Computed values

| Crystal | Space group | Case | Method | Result |
|---|---|---|---|---|
| CoNbSe2 | P-4m2, #115 | +1.2% biaxial strain parallel to (001) | HSEsol | computed band gap 0.0 eV |
| Cu2SiSeS2 | Cc, #9 | - | PET-OMAD-S (machine-learned potential) | frequency of the lowest Γ-point optical mode (negative values denote imaginary frequencies) 55.23 1/cm |
| Rb2CaH4 | I4/mmm | - | SevenNet-0 (machine-learned potential) | E_form -0.4 eV/atom |
| PtTa | Pmma, #51 | - | HSE | density of states N(E) averaged over approximately E_F ± 0.2 eV 0.617 states/eV per atom; Fermi-surface average of v_F 4.500 10⁵ m/s |
| ZnCdMg2O4 | P3m1, #156 | -1.2% biaxial strain parallel to (0001) | r²SCAN | directionally averaged hole effective mass (harmonic mean) 1.127 m0; E_strained − E_unstrained 1.962 meV per atom; mean in-plane stress σ_∥ (positive = tensile) -2.087 GPa |
| InCuSr2O3S | P4/nmm, #129 | - | M06-SX | strong-absorption onset (α = 10 μm⁻¹) 4.172 eV; reflectance at 589 nm 13.93 %; index of refraction at 589 nm 2.191; 589 nm extinction coefficient 0.000; index of refraction at 193 nm 2.401; 193 nm extinction coefficient 0.738 |
| CS14 | R-3m, #166 | +3% biaxial strain in (0001), no Poisson relaxation | M06-2X | computed band gap 6.0 eV |
| MgNi5As | P4/mmm, #123 | - | GGA-PBEsol | reflectance at 589 nm 62.20 %; index of refraction at 589 nm 2.366; 589 nm extinction coefficient 3.702; index of refraction at 193 nm 1.301; 193 nm extinction coefficient 1.879 |